First-principles data

With GGA-PBE, we obtain for ordered Ge₀.₇₅Si₀.₂₅O₂ in C2/m, monoclinic a static dielectric constant of 15.